Relaxed structures from a DFT study of interstitial Zn at the Ga core of the Frank partial of vacancy type in GaAs (F-43m)

They can include metastable forms and reference structures, such as a clean host or a free molecule. Learned potentials proposed many of the starting structures, and made any amorphous part.

The defect in the dipole's cell (As308Ga308Zn), relaxed in r2SCAN:
617
Lattice="21.3215 -21.2769 -1.8854 20.0624 21.2769 1.9412 0 0 16.0337" pbc="T T T"
As 23.963 -11.871 0.05
Ga 26.282 -11.043 0.027
As 26.281 -8.584 0.031
Ga 28.529 -7.625 -0.001
As 33.088 -7.486 0.02
Ga 7.862 -6.629 0.044
Ga 35.281 -6.234 0.047
As 28.483 -5.212 0.023
Ga 24.007 -4.534 0.04
As 7.913 -4.16 0.033
Ga 30.565 -3.969 0.048
Ga 10.277 -3.607 -0.031
Ga 3.347 -2.95 0.032
Ga 37.617 -2.861 0.043
As 24.108 -2.1 0.041
Ga 29.58 -1.697 0.013
Ga 26.372 -1.216 0.018
As 3.491 -0.465 0.043
As 19.1 -18.336 0.092
Ga 21.486 -17.575 0.094
As 21.578 -15.111 0.073
Ga 23.935 -14.335 0.06
Ga 16.95 -14.081 0.078
As 17.002 -11.618 0.071
Ga 19.348 -10.936 0.065
Ga 12.428 -10.387 0.078
As 19.379 -8.487 0.063
As 12.445 -7.933 0.09
Ga 21.7 -7.745 0.053
Ga 14.813 -7.378 0.06
As 21.708 -5.3 0.053
As 14.848 -4.947 0.061
Ga 17.194 -4.319 0.067
As 35.276 -3.728 0.053
As 17.251 -1.902 0.089
Ga 19.564 -1.165 0.068
Ga 12.704 -0.588 0.095
As 37.698 -0.353 0.05
Ga 14.96 2.12 0.218
As 12.605 1.743 0.872
Ga 9.472 7.56 1.783
As 7.356 6.182 1.938
As 14.093 7.653 1.923
As 9.533 10.016 1.874
Ga 11.694 11.309 1.902
Ga 27.451 -14.302 2.035
As 27.457 -11.804 2.04
Ga 29.67 -10.67 2.014
As 29.713 -8.219 2.032
Ga 25.148 -7.761 2.04
Ga 31.864 -6.974 2.04
As 25.145 -5.308 2.042
As 31.949 -4.476 2.041
Ga 27.398 -4.37 2.027
As 4.502 -3.827 2.033
Ga 6.89 -3.158 2.034
As 27.745 -1.943 2.03
Ga 31.46 -1.916 2.03
Ga 22.998 -1.239 2.048
As 7.169 -0.646 2.023
As 34.072 -0.237 2.041
Ga 4.807 0.322 2.021
Ga 31.89 1.101 2.031
As 22.993 1.187 2.045
Ga 25.299 1.964 2.033
As 4.965 2.822 2.011
Ga 7.372 3.608 2.018
As 32.157 3.559 2.022
Ga 34.554 4.063 2.024
As 25.303 4.37 2.024
As 18.54 4.529 2.044
Ga 27.645 4.944 2.021
Ga 20.827 5.311 2.027
As 34.655 6.547 2.013
As 27.723 7.376 2.006
As 20.845 7.75 1.994
Ga 30.1 7.884 2.008
Ga 23.159 8.489 1.997
Ga 16.336 8.588 1.963
As 30.122 10.339 2
As 23.185 10.932 1.983
As 16.304 11.029 1.951
Ga 25.524 11.616 1.989
Ga 18.609 11.874 1.965
As 25.559 14.062 1.979
As 18.631 14.329 1.957
Ga 20.97 15.111 1.967
As 21.039 17.571 1.961
As 22.673 -18.404 2.103
Ga 17.941 -17.473 2.095
As 25.11 -15.149 2.067
As 18.063 -14.995 2.081
Ga 20.423 -14.266 2.078
As 20.478 -11.803 2.068
As 13.546 -11.316 2.072
Ga 22.813 -11.038 2.057
Ga 15.899 -10.701 2.075
As 22.839 -8.579 2.054
As 15.922 -8.252 2.075
As 8.956 -7.553 2.056
Ga 18.27 -7.612 2.068
Ga 11.306 -6.95 2.065
As 18.296 -5.176 2.072
As 11.324 -4.467 2.071
Ga 20.609 -4.445 2.06
Ga 13.733 -4.105 2.067
Zn 34.157 -2.897 2.051
As 20.693 -2.009 2.063
As 13.71 -1.711 2.076
Ga 16.088 -1.07 2.082
Ga 38.939 0.456 2.052
As 16.261 1.321 2.094
Ga 18.527 2.1 2.063
Ga 13.996 5.26 2.127
As 11.572 4.744 2.535
As 12.748 1.503 3.388
As 10.849 6.88 3.662
Ga 12.898 8.274 3.906
As 12.893 10.705 3.924
As 15.141 14.258 3.944
As 17.488 17.61 3.949
As 19.961 20.881 3.949
Ga 26.27 -11.042 4.047
As 26.272 -8.581 4.049
As 12.447 -7.922 4.046
Ga 28.504 -7.591 4.037
As 28.47 -5.188 4.038
Ga 30.563 -3.964 4.028
As 35.278 -3.729 4.049
Ga 3.347 -2.954 4.029
Ga 29.579 -1.695 4.04
As 3.496 -0.47 4.001
Ga 1.155 0.399 3.996
Ga 35.358 0.556 4.042
As 26.403 1.159 4.045
Ga 15.045 2.115 4.029
As 8.553 2.618 4.046
As 35.62 3.082 4.039
Ga 3.742 3.651 3.996
As 28.735 4.139 4.046
As 21.917 4.46 4.038
Ga 24.222 5.201 4.044
Ga 17.433 5.352 4.046
As 31.209 6.969 4.023
Ga 33.576 7.502 4.022
As 24.272 7.631 4.002
As 17.438 7.784 3.987
Ga 26.609 8.289 3.989
Ga 19.734 8.594 3.999
As 26.639 10.722 3.988
As 19.746 11.041 3.976
Ga 29.013 11.265 4.001
Ga 15.128 11.781 3.953
Ga 22.071 11.805 3.984
As 22.115 14.261 3.973
Ga 24.468 14.977 3.984
Ga 17.458 15.142 3.957
Ga 19.857 18.403 3.958
As 19.103 -18.337 4.102
Ga 21.489 -17.578 4.107
As 21.577 -15.114 4.086
Ga 23.932 -14.339 4.076
Ga 16.945 -14.092 4.084
As 23.956 -11.874 4.064
As 17 -11.627 4.076
Ga 19.346 -10.94 4.073
Ga 12.434 -10.375 4.061
As 19.38 -8.49 4.07
Ga 21.702 -7.748 4.061
As 33.093 -7.5 4.056
Ga 14.812 -7.358 4.085
Ga 7.854 -6.625 4.06
Ga 35.283 -6.237 4.064
As 21.711 -5.303 4.062
As 14.839 -4.922 4.095
Ga 24.01 -4.536 4.051
Ga 17.19 -4.316 4.077
As 7.898 -4.153 4.064
Ga 37.618 -2.86 4.077
As 24.11 -2.103 4.052
As 17.251 -1.898 4.068
Ga 19.564 -1.158 4.057
Ga 26.375 -1.222 4.051
Ga 12.71 -0.781 4.136
As 37.697 -0.352 4.054
Ga 8.244 0.117 4.148
As 30.532 0.543 4.054
As 19.566 1.271 4.092
Ga 21.864 2.027 4.05
As 15.173 4.507 4.088
Ga 31.12 4.517 4.051
Ga 10.266 -3.631 4.177
Ga 11.028 3.094 4.252
As 10.352 -1.214 4.816
Ga 28.604 1.856 4.815
Ga 9.559 7.318 5.788
As 9.598 9.864 5.834
As 7.344 6.145 5.902
As 13.994 7.522 5.94
Ga 11.694 11.287 5.936
Ga 27.49 -14.311 6.048
As 27.485 -11.804 6.037
Ga 29.713 -10.674 5.957
As 29.772 -8.194 6.006
Ga 31.893 -6.796 6.035
As 31.904 -4.277 6.043
As 4.466 -3.841 6.042
Ga 34.104 -2.957 6.048
As 27.754 -1.953 6.039
As 34.13 -0.326 6.047
Ga 4.661 0.342 6.031
Ga 31.947 0.896 6.048
Ga 25.225 1.919 6.041
As 4.948 2.824 6
As 32.157 3.437 6.033
Ga 7.372 3.6 6.019
Ga 34.53 4.048 6.04
As 25.344 4.349 6.03
Ga 27.67 5.078 6.029
Ga 20.81 5.3 6.043
As 34.648 6.533 6.03
As 27.709 7.474 6.015
As 20.857 7.742 5.999
Ga 30.103 7.906 6.021
Ga 16.248 8.52 5.981
Ga 23.168 8.49 6.004
As 30.129 10.356 6.01
As 23.186 10.931 5.99
As 16.28 10.983 5.962
Ga 25.529 11.596 5.997
Ga 18.588 11.851 5.975
As 25.559 14.049 5.991
As 18.621 14.313 5.964
Ga 20.963 15.103 5.973
As 21.037 17.566 5.962
As 22.687 -18.4 6.115
Ga 17.933 -17.481 6.103
As 25.132 -15.145 6.076
As 18.057 -15 6.091
Ga 20.416 -14.27 6.087
As 20.474 -11.806 6.078
As 13.534 -11.298 6.079
Ga 22.808 -11.038 6.069
Ga 15.896 -10.717 6.08
As 22.835 -8.579 6.066
As 15.923 -8.273 6.077
Ga 25.143 -7.76 6.055
As 8.97 -7.559 6.062
Ga 18.267 -7.618 6.076
Ga 11.355 -7.079 6.077
As 25.146 -5.308 6.056
As 18.292 -5.184 6.078
As 11.41 -4.652 6.084
Ga 20.604 -4.452 6.067
Ga 27.402 -4.377 6.057
Ga 13.745 -4.001 6.101
Ga 6.832 -3.159 6.064
As 20.667 -2.018 6.068
As 13.858 -1.559 6.143
Ga 22.978 -1.251 6.056
Ga 16.208 -1.027 6.089
As 6.921 -0.63 6.084
Ga 38.951 0.457 6.054
As 22.947 1.175 6.052
As 16.061 1.375 6.135
Ga 18.392 2.116 6.08
As 18.51 4.541 6.071
Ga 13.899 5.075 6.074
As 12.109 3.432 6.385
As 10.382 -1.177 7.342
Ga 28.614 1.843 7.287
As 10.704 6.856 7.845
Ga 12.833 8.19 7.942
As 12.881 10.648 7.945
Ga 26.285 -11.039 8.046
Ga 28.538 -7.618 8.026
As 33.071 -7.458 8.05
As 28.515 -5.208 8.04
As 7.914 -4.159 8.049
Ga 30.56 -3.886 8.044
Ga 10.277 -3.606 7.985
Ga 3.352 -2.95 8.049
Ga 26.377 -1.222 8.048
Ga 8.331 0.213 7.964
Ga 1.155 0.403 8.035
As 30.536 0.511 8.039
As 26.402 1.159 8.036
As 8.583 2.825 8.047
As 35.615 3.057 8.04
Ga 3.765 3.655 8.006
As 28.737 4.14 8.015
As 21.924 4.457 8.041
Ga 31.126 4.498 8.021
Ga 24.227 5.199 8.016
As 31.209 6.957 8.02
Ga 33.569 7.514 8.027
As 24.269 7.63 8.014
As 17.447 7.784 7.982
Ga 26.606 8.287 8.034
Ga 19.74 8.59 7.992
As 26.636 10.719 8.013
As 19.746 11.037 7.981
Ga 29.007 11.264 8.012
Ga 15.113 11.756 7.961
Ga 22.07 11.8 7.991
As 15.139 14.239 7.953
As 22.107 14.254 7.981
Ga 24.456 14.967 7.988
Ga 17.459 15.132 7.967
As 17.509 17.604 7.96
Ga 19.877 18.406 7.969
As 19.988 20.885 7.957
As 19.102 -18.336 8.109
Ga 21.489 -17.574 8.111
As 21.579 -15.111 8.09
Ga 23.936 -14.334 8.077
Ga 16.943 -14.091 8.094
As 23.966 -11.87 8.067
As 16.998 -11.625 8.088
Ga 19.344 -10.94 8.082
Ga 12.426 -10.387 8.095
As 26.289 -8.581 8.05
As 19.377 -8.49 8.08
As 12.444 -7.933 8.107
Ga 21.699 -7.747 8.071
Ga 14.813 -7.378 8.076
Ga 7.862 -6.627 8.061
Ga 35.276 -6.26 8.068
As 21.708 -5.302 8.071
As 14.848 -4.948 8.078
Ga 24.008 -4.538 8.061
Ga 17.193 -4.32 8.084
As 35.28 -3.732 8.076
Ga 37.64 -2.847 8.073
As 24.111 -2.104 8.056
As 17.251 -1.902 8.106
Ga 29.558 -1.694 8.055
Ga 19.565 -1.165 8.085
Ga 12.704 -0.588 8.112
As 3.492 -0.465 8.06
As 37.707 -0.348 8.066
Ga 35.358 0.523 8.059
As 19.571 1.265 8.054
Ga 21.867 2.024 8.057
As 15.114 4.523 8.118
Ga 17.388 5.354 8.08
Ga 14.959 2.12 8.234
Ga 10.73 4.352 8.163
As 12.604 1.743 8.888
Ga 9.471 7.567 9.803
As 14.097 7.649 9.945
As 9.531 10.026 9.892
Ga 11.686 11.33 9.93
Ga 29.685 -10.626 10.032
As 29.761 -8.162 10.048
Ga 27.414 -4.388 10.044
As 27.744 -1.957 10.047
As 7.17 -0.645 10.041
Ga 4.808 0.323 10.039
Ga 31.878 1.004 10.048
Ga 25.298 1.96 10.05
As 4.965 2.824 10.028
As 32.157 3.489 10.039
Ga 7.373 3.61 10.035
Ga 34.542 4.044 10.041
As 25.303 4.368 10.04
Ga 27.646 4.943 10.037
Ga 20.826 5.311 10.043
As 7.356 6.186 9.956
As 34.648 6.532 10.03
As 27.722 7.375 10.022
As 20.845 7.749 10.009
Ga 30.1 7.881 10.025
Ga 23.158 8.489 10.014
Ga 16.339 8.584 9.981
As 30.121 10.337 10.016
As 23.185 10.932 9.999
As 16.308 11.025 9.969
Ga 25.523 11.616 10.006
Ga 18.612 11.87 9.983
As 25.56 14.063 9.995
As 18.635 14.326 9.973
Ga 20.974 15.11 9.984
As 21.045 17.57 9.978
As 22.676 -18.401 10.12
Ga 17.936 -17.482 10.112
As 25.114 -15.143 10.084
As 18.06 -15.002 10.098
Ga 20.421 -14.27 10.095
Ga 27.456 -14.288 10.052
As 20.477 -11.806 10.085
As 27.471 -11.786 10.057
As 13.544 -11.319 10.087
Ga 22.812 -11.039 10.073
Ga 15.897 -10.703 10.091
As 22.84 -8.581 10.071
As 15.921 -8.254 10.092
Ga 25.149 -7.763 10.057
As 8.956 -7.552 10.072
Ga 18.268 -7.613 10.085
Ga 11.306 -6.95 10.081
Ga 31.894 -6.785 10.058
As 25.153 -5.312 10.059
As 18.295 -5.177 10.088
As 11.323 -4.467 10.087
Ga 20.609 -4.446 10.077
As 31.889 -4.271 10.058
Ga 13.733 -4.105 10.084
As 4.505 -3.827 10.05
Ga 6.893 -3.158 10.052
Ga 34.057 -2.929 10.065
As 20.695 -2.01 10.079
As 13.71 -1.711 10.092
Ga 23.002 -1.241 10.065
Ga 16.088 -1.07 10.098
As 34.066 -0.297 10.058
Ga 38.947 0.46 10.069
As 22.992 1.186 10.062
As 16.261 1.32 10.109
Ga 18.526 2.1 10.079
As 18.54 4.529 10.06
Ga 13.997 5.258 10.147
As 11.571 4.745 10.555
As 12.748 1.503 11.403
As 10.849 6.883 11.679
Ga 12.898 8.277 11.923
As 12.892 10.709 11.941
Ga 28.513 -7.585 12.044
Ga 3.352 -2.953 12.045
Ga 29.557 -1.693 12.034
As 3.497 -0.469 12.018
Ga 1.157 0.402 12.015
Ga 15.046 2.111 12.045
As 35.616 3.059 12.049
Ga 3.745 3.656 12.013
As 31.209 6.955 12.033
Ga 33.573 7.499 12.035
As 24.271 7.631 12.018
As 17.441 7.781 12.004
Ga 26.608 8.29 12.004
Ga 19.736 8.591 12.016
As 26.639 10.723 12.004
As 19.749 11.039 11.993
Ga 29.012 11.266 12.016
Ga 15.131 11.773 11.97
Ga 22.074 11.804 12.001
As 15.147 14.25 11.961
As 22.118 14.26 11.99
Ga 24.47 14.978 12.001
Ga 17.465 15.134 11.974
As 17.502 17.604 11.966
Ga 19.87 18.404 11.975
As 19.965 20.882 11.966
As 19.104 -18.336 12.12
Ga 21.49 -17.578 12.124
As 21.578 -15.113 12.102
Ga 23.933 -14.338 12.092
Ga 16.945 -14.092 12.099
As 23.958 -11.872 12.08
As 17 -11.627 12.092
Ga 26.272 -11.039 12.062
Ga 19.346 -10.94 12.089
Ga 12.434 -10.375 12.076
As 26.28 -8.578 12.063
As 19.379 -8.49 12.086
As 12.447 -7.922 12.062
Ga 21.701 -7.748 12.076
As 33.076 -7.471 12.059
Ga 14.812 -7.358 12.102
Ga 7.855 -6.625 12.077
Ga 35.278 -6.261 12.076
As 21.712 -5.303 12.077
As 28.502 -5.186 12.055
As 14.839 -4.922 12.111
Ga 24.012 -4.539 12.064
Ga 17.19 -4.316 12.094
As 7.899 -4.153 12.081
Ga 30.558 -3.884 12.068
As 35.28 -3.732 12.059
Ga 37.639 -2.846 12.081
As 24.113 -2.106 12.071
As 17.251 -1.898 12.084
Ga 19.564 -1.159 12.073
Ga 26.38 -1.227 12.054
As 37.706 -0.347 12.072
As 30.537 0.511 12.056
Ga 35.357 0.525 12.057
As 26.401 1.154 12.062
As 19.565 1.271 12.109
Ga 21.863 2.027 12.067
As 8.553 2.618 12.063
As 28.737 4.134 12.059
As 15.175 4.502 12.105
As 21.916 4.46 12.054
Ga 31.125 4.497 12.053
Ga 24.222 5.201 12.059
Ga 17.435 5.349 12.063
Ga 10.267 -3.631 12.194
Ga 12.709 -0.781 12.152
Ga 8.244 0.118 12.165
Ga 11.028 3.094 12.269
As 10.352 -1.213 12.833
Ga 28.614 1.841 12.805
Ga 9.557 7.325 13.803
As 9.597 9.874 13.849
As 7.345 6.149 13.918
Ga 11.686 11.307 13.942
Ga 29.713 -10.675 13.975
As 29.771 -8.195 14.02
Ga 4.661 0.343 14.048
Ga 31.947 0.896 14.05
As 4.948 2.826 14.017
As 32.157 3.437 14.046
Ga 7.372 3.602 14.035
Ga 34.53 4.048 14.047
As 25.344 4.349 14.045
Ga 27.67 5.078 14.039
As 34.648 6.533 14.041
As 13.997 7.517 13.952
As 27.708 7.474 14.028
As 20.858 7.741 14.017
Ga 30.103 7.906 14.028
Ga 16.251 8.516 13.997
Ga 23.168 8.49 14.021
As 30.129 10.356 14.023
As 23.187 10.93 14.008
As 16.284 10.978 13.978
Ga 25.53 11.596 14.014
Ga 18.591 11.848 13.992
As 25.559 14.049 14.008
As 18.625 14.31 13.981
Ga 20.966 15.102 13.99
As 21.044 17.565 13.979
As 22.686 -18.401 14.132
Ga 17.938 -17.472 14.119
As 25.132 -15.145 14.092
As 18.06 -14.993 14.107
Ga 20.419 -14.266 14.103
Ga 27.489 -14.312 14.065
As 20.475 -11.803 14.094
As 27.484 -11.805 14.053
As 13.536 -11.296 14.094
Ga 22.809 -11.036 14.084
Ga 15.897 -10.714 14.096
As 22.836 -8.578 14.081
As 15.924 -8.271 14.093
Ga 25.144 -7.759 14.067
As 8.97 -7.56 14.079
Ga 18.268 -7.617 14.092
Ga 11.355 -7.079 14.094
Ga 31.892 -6.797 14.059
As 25.146 -5.308 14.07
As 18.292 -5.183 14.094
As 11.41 -4.652 14.101
Ga 20.605 -4.451 14.082
Ga 27.402 -4.377 14.054
As 31.904 -4.277 14.066
Ga 13.745 -4.001 14.118
As 4.466 -3.842 14.06
Ga 6.832 -3.159 14.082
Ga 34.104 -2.957 14.081
As 20.667 -2.018 14.085
As 27.754 -1.953 14.071
Ga 22.978 -1.251 14.072
Ga 16.208 -1.028 14.105
As 6.921 -0.63 14.101
As 34.13 -0.326 14.069
Ga 38.951 0.457 14.083
As 22.947 1.175 14.068
Ga 25.225 1.92 14.056
Ga 18.392 2.115 14.098
As 18.511 4.54 14.088
Ga 13.9 5.071 14.089
Ga 20.81 5.3 14.06
As 13.858 -1.558 14.16
As 16.061 1.373 14.152
As 12.11 3.427 14.402
Ga 28.604 1.857 15.276
As 10.382 -1.178 15.36
As 10.705 6.855 15.857
Ga 12.833 8.189 15.948
As 12.881 10.648 15.943
Ga 8.331 0.213 15.981
As 30.53 0.543 16.042
Ga 3.763 3.655 16.023
As 28.734 4.146 16.028
Ga 31.12 4.519 16.023
Ga 24.227 5.2 16.032
As 31.208 6.971 16.03
Ga 33.572 7.517 16.04
As 24.27 7.63 16.031
As 17.447 7.784 16
Ga 19.74 8.59 16.01
As 26.636 10.718 16.03
As 19.747 11.037 15.999
Ga 29.007 11.263 16.027
Ga 15.113 11.757 15.972
Ga 22.07 11.8 16.008
As 15.139 14.239 15.969
As 22.107 14.254 15.999
Ga 24.456 14.967 16.005
Ga 17.458 15.133 15.98
As 17.509 17.605 15.97
Ga 19.877 18.406 15.98
As 19.988 20.886 15.974
Ga 1.153 0.402 16.053
Ga 35.358 0.554 16.074
As 26.403 1.164 16.052
As 19.572 1.265 16.071
Ga 21.868 2.024 16.074
As 8.583 2.824 16.062
As 35.62 3.079 16.05
As 15.114 4.522 16.134
As 21.925 4.458 16.058
Ga 17.389 5.354 16.097
Ga 26.608 8.286 16.05
Ga 10.73 4.35 16.176
